DFT results

scalar-relativistic MP2 predicts that a neutral Lu atom interacting with a neutral Pt atom in vacuum (lowest electronic state found, relative to the separated-atom limit) (remark: not checked against measurements; lacks spin-orbit coupling, which matters here) has an interatomic potential at 1.1 Å of 164.7 eV, an interatomic potential at 1.2 Å of 99.47 eV, an interatomic potential at 1.3 Å of 59.35 eV, an interatomic potential at 1.4 Å of 34.47 eV, an interatomic potential at 1.5 Å of 18.72 eV and an interatomic potential at 2 Å of -5.085 eV.

optB88-vdW//rev-vdW-DF2 predicts that the splitting of adsorbed CO into carbon and oxygen adatoms on the (110) surface of molybdenum precovered with 7.1 CO per square nanometer (lateral cell area: 1.12 nm²) (remark: the same calculation in rev-vdW-DF2 missed its lab check on clean surfaces' barriers; the barrier may be too high, as the path starts above the reactants' lowest state; any barrier to entering the layer is left out) has an E_a,app (from the gas-phase reactant) of -0.41 eV.

r²SCAN gives As1 Ga1 (F-43m) (under [111] uniaxial tensile stress) a shortest Ga–As bond length at peak stress among bonds present in the unstrained crystal of 2.47 Å and a maximum Ga–As bond length at peak stress (bonds as defined in the unstrained crystal) of 2.81 Å.

ωB97M-V//ωB97X-D3(BJ) gives the electron-impact fragmentation of YF2 gas into the cation YF⁺ and the atomic anion F⁻ (remark: not checked against measurements) a thermodynamic threshold energy at 0 K of 9.53 eV.

HSE06+rVV10 on r²SCAN+rVV10 geometries gives single Ti atom on freestanding pristine monolayer TiS2 in the 1T phase (remark: not checked against measurements) an activation energy for penetration of the sheet from the site where it lands of 1.58 eV.

CCSD(T)//ωB97X-D3(BJ) gives gaseous Al(SiCl3)Cl2 (name: dichloro(trichlorosilyl)aluminium) (remark: not checked against measurements) a vertical ionization energy of 10.55 eV, an adiabatic ionization energy (AIE) including structural rearrangement of the cation of 9.27 eV, an EA (vertical) of 0.79 eV, an adiabatic electron affinity (AEA) of 1.82 eV and a vertical electron detachment energy of the anion of 2.89 eV.

r²SCAN+rVV10 predicts that a rutile TiO2 supercell (8 formula units) with 1 Sc and 1 P substituting for Ti atoms (lowest-energy configuration found, relaxed to zero stress, space group Cm, parent rutile axes with a ≤ b) (remark: not checked against measurements) has a lattice parameter along the a axis of 4.598 Å, a cell length b of 4.598 Å, a lattice parameter c of 2.941 Å, a V per formula unit of 31.07 Å3 and a maximum angular distortion of the unit cell from 90° of 2.1 °.

r²SCAN + T-matrix predicts that Sn at the Ge position (Sn_{Ge}) in zinc-blende Ge0.5Si0.5 (ordered structure, neutral charge state) (remark: not checked against measurements; the real, disordered material conducts heat much less well) has a resonance frequency for phonon scattering of 2.4 THz.

HSE06-D3(BJ) on r²SCAN+rVV10 geometries predicts that one molecule of CH4 on a freestanding graphene monolayer missing one six-membered ring, with one hydrogen atom on each of the 6 pore-edge atoms (remark: r2SCAN+rVV10 missed its lab check on the few such cases measured; partly strain, at r2SCAN+rVV10's lattice constant) has a saddle-point energy for passage through the sheet, referenced to the gas phase of 2.82 eV and an activation energy for permeation from the physisorbed state of 2.99 eV.

rev-vdW-DF2 predicts that Ni1 Si2 (310) (Fm-3m) (remark: not checked against measurements) has a vacuum work function of 4.92 eV. When Ni1 Si2 (Fm-3m) is measured, the work function is 5.03 eV.

r²SCAN predicts that an O atom (bonded to 1 In and 3 Zn; to 1 In and 2 Zn without the defect; 3.71 Å from the defect) at interstitial H (charge -1; as H on metal; nearest metals Zn at 1.6 Å, In at 1.9 Å, Zn at 2.4 Å, Zn at 2.7 Å and In at 2.8 Å) in a-InZnO (In:Zn = 1:1) (remark: not checked against measurements; a learned potential made the glass; usually not the lowest form at this charge; without the cell's charged background, about 0.2 eV higher per unit of positive charge; with the core hole its sign may differ) has an initial-state contribution to the O 1s binding energy shift from the average over O atoms in the defect-free film of 0.12 eV and an initial-state O 1s core-level binding energy shift relative to the same atom in the defect-free structure of 0.28 eV.

HSE06 ΔSCF on r²SCAN+rVV10 geometries predicts that an F atom (in C2F3O2; bonded to C; one of 3 alike) of the adsorbed product of the step OH* + CF3COOH → O2CCF3* + H2O on OH-terminated m-HfO2(-111) (terminal OH: 2.3 nm⁻², bridging OH: 2.3 nm⁻²) (surface concentration Γ = 0.76 nm⁻²) (remark: not checked against measurements; the product may have lower forms) has a F 1s core-level shift with respect to C-bound F in gaseous CF3COOH of -1.10 eV.

LAK on r²SCAN geometries gives a Ga atom (neighbours O at 1.92, 1.93, 1.95 and 1.97 Å; H at 1.68 Å; nearest metal Zn at 2.96 Å; 1.68 Å from the defect) at an O vacancy holding one H (charge +1; as H on metal; the missing O was bonded to 1 Ga and 3 Zn; nearest metals Ga at 1.8 Å, Zn at 1.9 Å, Zn at 2.4 Å, Zn at 3.0 Å and Zn at 3.2 Å) in a-GaZnO (Ga:Zn = 1:2) (remark: such values missed their lab check; a learned potential made the glass) a ⁷¹Ga NMR quadrupolar coupling parameter C_Q of 16.1 MHz and a η_Q of 0.72.

harmonic transition-state theory on r²SCAN+rVV10//rev-vdW-DF2 predicts that CO2(ads) → CO(ads) + O(ads) on tetragonal MoSi2(112) (Si termination, O precoverage 7.3 nm⁻²) (lateral cell area: 1.24 nm²) (remark: the same calculation in rev-vdW-DF2 missed its lab check on clean surfaces' barriers; the surface itself rearranges; the layer rearranges into a lower form than its reference; the layer has a lower arrangement that the search missed; counts from the reactant's rearranged layer; the top may be too high, as its layer is in a higher form than the reactant's; may include a further rebuilding of the surface; only an estimate, as no saddle converged) has a log10(k_f/s⁻¹) at 200 °C of 1.4, a log10(k_f/s⁻¹) at 300 °C of 3.4, a log10(k_f/s⁻¹) at 400 °C of 4.8 and a log10 of the reverse rate constant in s⁻¹ at 300 °C, per site at unit coverages of -6.1.

ωB97M-V//PBE0-D3(BJ) gives the gas-phase reaction Ga(OEt)3 + NH3 → Ga(NH2)(OEt)2 + EtOH (remark: not checked against measurements) a ΔrH(298 K) of 17.5 kJ mol⁻¹, a ΔG_rxn at 298 K and 1 bar of 7 kJ mol⁻¹, a ΔG_rxn at 500 K and 1 bar of -3 kJ mol⁻¹ and a ΔG_rxn at 700 K and 1 bar of -14 kJ mol⁻¹.

PBE0-D3(BJ)/SMD//B3LYP-D4 gives the aqueous cleavage of the Zn-O bond of Zn(OH)(H2O)2-OIn(OH)2(H2O) (a cluster model of an oxide of In, Ga, Zn or Sn, such as IGZO or ITO) by HF with H3O⁺ (via initial addition of the incoming ligand to the metal, 1 M etchant as a preformed complex, 3 added explicit waters) (remark: this method missed its lab check; the metal has fewer neighbors than in many solids, so may react far more easily than its film; the metal may hold too few waters; ωB97M-V's barriers on metals are below measured ones; forms with a further bridge, which can be much lower, were left out) a Δ‡G at 25 °C (greatest increase from the reactants or any preceding local minimum) of 37.0 kJ mol⁻¹ and a log10 of the Eyring rate constant per bond (s⁻¹) at 25 °C and 1 M preassociated etchant of 6.3.

rev-vdW-DF2 predicts that a single Zn_Ir defect on a site 4.6 Å under the stepped (211) surface of Ir has a vertical offset of Zn above the highest atoms of the clean substrate of -4.60 Å, a Zn displacement from the ideal lattice site of 0.01 Å, a distance from the zinc atom to its nearest iridium neighbor of 2.72 Å, an AIM atomic charge q_Zn of 0.59 e and a maximum host-atom displacement Δr_max of 0.03 Å.

r²SCAN+rVV10 + transition-state theory with a kT/h prefactor gives an O vacancy near the interface of amorphous HfO2 on amorphous In3GaZn2O8 (6.3 Å into the amorphous In3GaZn2O8 from interface 2, total charge 0, reaction: the O vacancy + H2 → 2 H on its cations) (remark: one path at one site in one model; may include a change elsewhere in the stack; not checked against measurements) a log10(k_forward [s⁻¹]), ZPE included, at 125 °C of 5.0, a log10(k_forward [s⁻¹]), ZPE included, at 400 °C of 8.5, a log10 of the ZPE-corrected reverse rate constant in s⁻¹ at 125 °C of 0.8 and a log10 of the ZPE-corrected reverse rate constant in s⁻¹ at 400 °C of 6.0.

HSE06 on r²SCAN geometries predicts that an In atom (neighbours O at 2.12, 2.16, 2.17 and 2.26 Å; nearest metal In at 3.16 Å; 1.87 Å from the defect) with the most spin in its sphere at an O vacancy (charge +1; the missing O was bonded to 2 In and 1 Ga; nearest metals In at 1.9 Å, Ga at 2.2 Å, In at 2.2 Å, Zn at 3.8 Å and In at 3.9 Å) in amorphous In-Ga-Zn-O (In:Ga:Zn = 2:1:1) (remark: a learned potential made the glass; this form is never the stable one in HSE06) has a N_s↑ − N_s↓ in the atom's PAW sphere of 0.135 electrons, a p-orbital spin population in the atom's PAW sphere of 0.099 electrons and a d-orbital spin population in the atom's PAW sphere of 0.002 electrons.

r²SCAN+rVV10 gives single Zn atom on freestanding 1H-MoS2 monolayer with an S divacancy formed by removing the top and bottom S atoms of one column (at its adsorption site) (remark: this method missed its lab check) a distance of the atom from the monolayer mid-plane of 1.90 Å.

B2GP-PLYP-D3(BJ)//ωB97X-D3(BJ) predicts that electron-attachment-induced OH loss from gas-phase Re(OH)3 giving Re(OH)2⁻ (remark: not checked against measurements) has a thermodynamic threshold energy at 0 K of 3.24 eV.

r²SCAN+rVV10 predicts that SrTiO3 perovskite ((110) film at +2% biaxial strain, space group Cc, pseudocubic axes a ≤ b) (remark: this method missed its lab check; the cell is polar, so this may be a frozen ferroelectric's response; r2SCAN+rVV10 missed a lab check of how strain shifts anatase's soft mode; omits the quantum motion that keeps real SrTiO3 non-polar) has an ω_soft (E ∥ a) of 77 cm-1, a polar soft-mode frequency ω_SM along b of 77 cm-1, a c-axis soft-mode frequency of 57 cm-1, a soft-mode dielectric strength normalised to the sum over all polar phonons (E ∥ a) of 0.12, a relative contribution of the soft mode to the lattice dielectric constant along b of 0.12 and a soft-mode dielectric strength normalised to the sum over all polar phonons (E ∥ c) of 0.18.

optB88-vdW//r²SCAN+rVV10 predicts that the reaction O-H* + RuCpEt(CO)2 → O-Ru(C5H5)(CO)2* + C2H6 (RuCpEt(CO)2 = dicarbonyl(cyclopentadienyl)(ethyl)ruthenium) on amorphous Al2O3 surface with an OH density of 7.2 nm⁻² (slab cell with a surface area of 1.11 nm²) (remark: r2SCAN+rVV10 missed its lab check on barriers; one patch of a glass that a learned potential made; the saddle may be that of another motion; the slab has a lower form) has a TS energy relative to separated reactants of 0.59 eV.

LC-ωPBE-D3(BJ)/SMD//B3LYP-D4 with no outer waters predicts that the aqueous conversion of [In(C3H11N2)(OH)(H2O)4]³⁺ (octahedral, singlet, ligand bound by 1 amine N, protonated at amine N) to [In(C3H10N2)(H2O)4]³⁺ (octahedral, singlet, ligand bound by 2 amine N) (balanced by liquid water; ligand, in any protonation state: 1,3-diaminopropane) (remark: not checked against measurements) has a standard Gibbs energy difference (products − reactants) at 25 °C of -16.1 kJ mol⁻¹.